Simulation summary

formula; space group; case; method; remark; energy of substitution [eV]
Pt2Cu3Al4; P2/m; Zn substituting for Cu (next to 5 Al, 2 Cu and 3 Pt), 1 in 12; DFT (PBEsol); -; 0.26
beta-ZrSi; Cmcm; Zn substituting for Si, 1 in 12; AM05; doubtful: it includes the strain energy of another functional's geometry; 1.08
orpiment (arsenic(III) sulfide); -; Te_S (site 1 of 3), 1 of 24 replaced; MS1; doubtful: it includes the strain energy of another functional's geometry; 0.29
Si; Ia-3; Zn substituting for Si, 1 in 64; DFT (PBEsol); -; 0.73
Co3Cu3S8; R-3m, No. 166; Ni_Cu (6-fold site), 1 of 6 replaced; r2SCAN meta-GGA; -; -1.29
Fe2PtNiN; P4/mmm, No. 123; Pd_Ni, 1 of 6 replaced; r2SCAN meta-GGA; -; 0.75
Mn5Si3-type Zr5Si3; P6_3/mcm, No. 193; Mo_Zr (8-fold site), 1 of 20 replaced; r2SCAN+SOC; -; 0.55
ordered GaTe0.25Se0.75; Pmn2_1, No. 31; Al_Ga (site 3 of 4), 1 of 16 replaced; HSE06+D3(BJ); -; -0.28